compound & symmetry & theory & result \\
\hline
CuAlF6 & #155 & PBE & calculated lowest direct bandgap 1.08 eV \\
Li2CuO2 & #71 & HSE06 & calculated lowest direct bandgap 3.96 eV \\
LiMgAlF6 & #149 & r2SCANh & calculated lowest direct bandgap 10.10 eV; mass per unit volume 3.28 g/cm^3; decomposition energy (negative if stable) 10 meV/atom \\
Rb2KScAs2O6 & #164 & HSE06 & calculated lowest direct bandgap 4.62 eV \\